DFT results

We ran the study of a defect in HSE06 (with r²SCAN+rVV10's lattice and size correction) on a H_i center in In2SbAs in P-4m2 and found that its H⁺ interstitial formation energy at the valence band edge with respect to gas-phase H2 (HSE06 hybrid functional) is 1.13 eV.

When a H_i center in Ag2HgSiSe3S in Cm is calculated with the study of a defect in HSE06 (with r²SCAN+rVV10's lattice and size correction), the H⁺ interstitial formation energy at the valence band edge with respect to gas-phase H2 (HSE06 hybrid functional) is 0.46 eV.

When a H_i center in Cd2Sn2SbAs3 in C2 is calculated with the study of a defect in HSE06 (with r²SCAN+rVV10's lattice and size correction), the H⁺ interstitial formation energy at the valence band edge with respect to gas-phase H2 (HSE06 hybrid functional) is 0.94 eV.